When Li incorporated on the Cd sublattice in Cd2Sn2SbP3 (space group C2, no. 5) (defect formation energy minimized over growth conditions) is calculated with r2SCAN+rVV10 with HSE06 band edges, the E_f(q = 0, EF = E_VBM) is 1.18 eV and the E_f(q = -1, EF = E_VBM) is 1.21 eV. When a P-on-S antisite in CuGePS (space group R3m, no. 160) (defect formation energy minimized over growth conditions) is calculated with r2SCAN with HSE06 band edges, the E_f(q = 0, EF = E_VBM) is 1.03 eV and the E_f(q = -1, EF = E_VBM) is 1.16 eV.